Relaxed structures from a DFT study of the aqueous cleavage of the In-N bond of InF2(H2O)-NHIn(OH)2(H2O) (a cluster model of InN) by OH⁻; 3 further explicit waters, hydrolysis

They can include metastable forms and fragments. Learned potentials proposed many of the starting structures.

The reactants' complex (2 F, 14 H, 2 In, 1 N and 8 O atoms, charge -1, singlet), relaxed in B3LYP-D4 in a continuum of water:
27
pbc="F F F"
O 1.11 -1.389 -3.673
In 0.087 -0.859 -1.971
O -1.04 -2.393 -1.076
O -1.276 0.716 -2.175
N 1.221 -0.338 -0.226
In 0.025 0.315 1.537
O -1.812 -0.958 0.955
F 0.635 -1.421 2.597
F -1.229 0.933 3.088
O 0.485 -3.549 0.945
O 1.169 3.561 0.316
O 1.554 1.686 2.128
O -0.986 1.876 0.178
H 0.489 -1.432 -4.417
H -1.634 -1.563 0.163
H -1.064 1.27 -2.941
H 0.543 -2.786 1.566
H 1.799 -1.134 0.056
H 1.875 0.418 -0.444
H -2.559 -0.396 0.699
H -0.06 -3.214 0.197
H 1.394 2.926 1.068
H 1.024 4.421 0.736
H -1.673 -2.824 -1.668
H 1.367 2.019 3.018
H -0.324 2.607 0.095
H -1.12 1.509 -0.753

The products' complex (2 F, 14 H, 2 In, 1 N and 8 O atoms, charge -1, singlet), relaxed in B3LYP-D4 in a continuum of water:
27
pbc="F F F"
O 0.233 2.137 -1.887
In 1.496 0.87 -0.735
O 1.046 -0.835 -1.896
O 3.434 1.591 -0.91
N 0.443 1.637 1.069
In -1.59 -1.689 1.081
O -2.09 0.338 1.22
F -1.879 -2.056 3.13
F -3.104 -3.006 0.601
O 2.277 -0.664 0.836
O -2.267 1.238 -1.341
O 0.382 -2.39 1.115
O -1.365 -1.358 -1.141
H 0.386 1.984 -2.832
H -2.549 0.532 2.05
H 3.44 2.326 -1.541
H 1.544 -1.369 0.964
H 0.976 1.468 1.926
H -0.491 1.187 1.18
H 0.292 2.646 0.996
H 3.05 -1.147 0.505
H -1.362 1.609 -1.541
H -2.28 1.093 -0.364
H 1.633 -1.562 -1.64
H 0.529 -2.866 1.947
H -1.791 -0.49 -1.359
H -0.394 -1.223 -1.433

The products' complex (2 F, 14 H, 2 In, 1 N and 8 O atoms, charge -1, singlet), relaxed in B3LYP-D4 in a continuum of water:
27
pbc="F F F"
O 1.091 -0.454 -1.577
In -0.886 -1.183 -1.277
O -0.387 -2.153 0.588
O -2.124 0.104 -0.135
N -1.412 0.026 -3.186
In 1.127 1.441 2.015
O 3.205 1.688 1.828
F 0.604 3.468 2.127
F 1.022 1.172 4.089
O -1.626 -2.866 -2.271
O -1.063 0.968 1.988
O 1.387 -0.791 1.767
O 0.992 1.707 -0.224
H 1.712 -1.025 -1.099
H 3.625 1.514 2.684
H -2.479 0.84 -0.655
H 0.656 -1.354 1.272
H -2.411 -0.007 -3.406
H -0.913 -0.341 -4.001
H -1.155 1.012 -3.097
H -1.587 -3.63 -1.676
H -1.294 0.319 2.671
H -1.485 0.617 1.101
H 1.06 0.833 -0.775
H 2.223 -0.978 1.312
H -0.03 -3.038 0.422
H 0.15 2.114 -0.485

The reactants' complex (2 F, 14 H, 2 In, 1 N and 8 O atoms, charge -1, singlet), relaxed in B3LYP-D4 in a continuum of water:
27
pbc="F F F"
O 0.987 -1.245 -3.554
In 0.268 -0.423 -1.787
O -1.768 -1.112 -1.731
O -0.279 1.62 -1.754
N 0.677 -1.24 0.178
In 0.81 0.252 1.806
O -1.08 -0.863 2.661
F 2.025 -1.009 2.974
F 0.555 1.523 3.442
O 2.456 0.509 -1.582
O -2.714 -0.388 0.58
O 2.396 1.333 0.865
O -0.791 1.583 0.8
H 0.3 -1.812 -3.936
H -1.422 -0.427 3.457
H 0.488 2.167 -1.982
H 2.493 0.871 -0.624
H -0.032 -1.939 0.415
H 1.567 -1.746 0.161
H -1.798 -0.779 1.977
H 3.158 -0.156 -1.645
H -2.405 -0.689 -0.345
H -3.681 -0.362 0.563
H -2.28 -0.723 -2.456
H 2.255 2.289 0.929
H -0.564 1.711 -0.182
H -1.621 1.053 0.771
